filled skutterudite ThRu4P12: theory against experiment

Lattice constant a: calculated: r2SCAN 8.074 Å | measured: 8.046 Å (filled skutterudite)